DFT results

Within GGA-PBEsol, TiRuAgAl (F-43m) is found to have a mean density of states in a window of roughly ±0.2 eV centred on E_F of 0.750 states/eV per atom and an avg. Fermi velocity v_F of 3.654 10⁵ m/s.
Within GGA-PBEsol, TaRuN (100) (P4/nmm) (4.5 Å thick film) is found to have a mean density of states in a window of roughly ±0.2 eV centred on E_F of 0.861 states/eV per atom.
hexagonal MoP was studied in GGA-PBE, where its mean density of states in a window of roughly ±0.2 eV centred on E_F equals 0.383 states/eV per atom and its avg. Fermi velocity v_F equals 6.292 10⁵ m/s.
TaP (11-20) (P-6m2) (11.6 Å thick film) was studied in GGA-PBE, where its mean density of states in a window of roughly ±0.2 eV centred on E_F equals 0.465 states/eV per atom.
rutile VO2 (100) (P42/mnm) (6.9 Å thick film) was studied in GGA-PBE, where its mean density of states in a window of roughly ±0.2 eV centred on E_F equals 0.415 states/eV per atom, its spin polarization near E_F equals 95.54 % and its maximum local spin moment equals 1.485 μ_B.
Within WC, PtPdGeSi (Pmn21) is found to have a mean density of states in a window of roughly ±0.2 eV centred on E_F of 0.257 states/eV per atom.
Fe (111) (Fm-3m) (9.8 Å thick film) was studied in SCAN (remark: doubtful), where its mean density of states in a window of roughly ±0.2 eV centred on E_F equals 1.671 states/eV per atom.
ordered Hg0.5Cd0.5 (11-20) (R-3m) (3.5 Å thick film) was studied in GGA-PBEsol, where its mean density of states in a window of roughly ±0.2 eV centred on E_F equals 0.454 states/eV per atom.
ordered In0.5Ga0.5Te (R-3m) was studied in LDA (VWN), where its mean density of states in a window of roughly ±0.2 eV centred on E_F equals 0.423 states/eV per atom and its avg. Fermi velocity v_F equals 9.329 10⁵ m/s.
HfTaC2 (11-20) (R-3m) (9.7 Å thick film) was studied in GGA-PBE, where its mean density of states in a window of roughly ±0.2 eV centred on E_F equals 0.381 states/eV per atom.
A thin (110)-oriented layer of AuPt (around 8 angstroms thick, outermost gold swapped out for lithium) was studied in GGA-PBE, where its mean density of states in a window of roughly ±0.2 eV centred on E_F equals 0.506 states/eV per atom.
FeNiB2 (010) (Amm2) (5.7 Å thick film) was studied in RPBE, where its mean density of states in a window of roughly ±0.2 eV centred on E_F equals 0.611 states/eV per atom, its spin polarization near E_F equals -17.59 % and its maximum local spin moment equals 2.018 μ_B.
Within GGA-PBEsol, the (111) surface of NbCd3 (Pm-3m) (7.3 Å film) is found to have a mean density of states in a window of roughly ±0.2 eV centred on E_F of 1.253 states/eV per atom.
RuIr (001) (Pmmn) (19.0 Å thick film) was studied in GGA-PBE, where its mean density of states in a window of roughly ±0.2 eV centred on E_F equals 1.219 states/eV per atom.
Within LDA, fcc Ir (110) (6.8 Å thick film) is found to have a mean density of states in a window of roughly ±0.2 eV centred on E_F of 1.580 states/eV per atom.
HfVS4 (P2/m) was studied in LDA (VWN), where its mean density of states in a window of roughly ±0.2 eV centred on E_F equals 0.559 states/eV per atom, its spin polarization near E_F equals 58.74 % and its maximum local spin moment equals 0.829 μ_B.
The (11-20) surface of FePdSi4 (R-3m) (7.5 Å film) was studied in GGA-PBEsol, where its mean density of states in a window of roughly ±0.2 eV centred on E_F equals 0.546 states/eV per atom.
The (100) surface of Au3CuSn4 (C2/m) (5.5 Å film) was studied in GGA-PBE, where its mean density of states in a window of roughly ±0.2 eV centred on E_F equals 0.467 states/eV per atom.
TiTaC2 (11-20) (R-3m) (6.2 Å thick film) was studied in GGA-PBEsol, where its mean density of states in a window of roughly ±0.2 eV centred on E_F equals 0.479 states/eV per atom.
Within LDA, CoPtCu5 (010) (Cm) (6.5 Å thick film) is found to have a mean density of states in a window of roughly ±0.2 eV centred on E_F of 0.750 states/eV per atom, a spin polarization near E_F of -44.68 % and a maximum local spin moment of 1.647 μ_B.
Au (111) (Im-3m) (3.7 Å thick film) was studied in GGA-PBE, where its mean density of states in a window of roughly ±0.2 eV centred on E_F equals 0.383 states/eV per atom.
Ni2AuAg (010) (C2/m) (5.5 Å thick film) was studied in LDA, where its mean density of states in a window of roughly ±0.2 eV centred on E_F equals 1.522 states/eV per atom, its spin polarization near E_F equals -71.04 % and its maximum local spin moment equals 0.606 μ_B.
Within vdW-DF2, NiSi (010) (Pmmn) (11.5 Å thick film) is found to have a mean density of states in a window of roughly ±0.2 eV centred on E_F of 0.367 states/eV per atom.
Within r²SCAN, ThBiSe (101) (P4/nmm) (11.6 Å thick film) (remark: doubtful) is found to have a mean density of states in a window of roughly ±0.2 eV centred on E_F of 0.314 states/eV per atom.